amorphous InGaZnO4 with 6.9 OH groups/nm², surface Ga atom (bonded to 5 O; 4.4 Å below the adsorbate-free surface's top heavy atom) beside intact adsorbed SiHCl3, adsorbed at a surface density of 0.86 × 10¹⁴ per cm² by PBEsol ΔSCF on r²SCAN+rVV10 geometries (remark: its lab check passed, but had no case like this; one small patch, and a learned potential made the glass; the surface is metastable, as it has a lower form; at best metastable, as a reacted form is lower; a bond of the surface opens) -> Ga 2p3/2 CLS relative to the substrate component 0.12 eV